DFT results

a-In-Ga-Zn-O (In:Ga:Zn = 1:1:4) containing an H_i defect, 156-atom cell, configuration 1
functional: HSE06 + transition-state theory with r2SCAN prefactors
remark: a learned potential made the glass; the activation energy is too high, to judge by measurements
log10 D$_{0}$ (cm²/s), q = +1, 100–400 °C: -1.5

a-In-Ga-Zn-O (In:Ga:Zn = 1:3:6) containing an H_i defect, 154-atom cell, configuration 2
functional: HSE06 + transition-state theory with r2SCAN prefactors
remark: a learned potential made the glass; the activation energy is too high, to judge by measurements
log10 D$_{0}$ (cm²/s), q = +1, 100–400 °C: -0.5

interstitial H in amorphous InGaZnO4 (cooled at 270 K/ps), 168-atom sample no. 3
functional: HSE06 + transition-state theory with r2SCAN prefactors
remark: a learned potential made the glass; the activation energy is too high, to judge by measurements
log10 D$_{0}$ (cm²/s), q = +1, 100–400 °C: -0.9